DFT results

With r2SCAN meta-GGA, we obtain for hexagonal ZrCuP in P-6m2 an interband part of Im ε(ω) at a photon energy of 3 eV of 12 and an interband part of Im ε(ω) at a photon energy of 5 eV of 9.6. With r2SCAN meta-GGA, we obtain for tetragonal Ti₃P in I-4 a bulk elastic modulus of 153 GPa.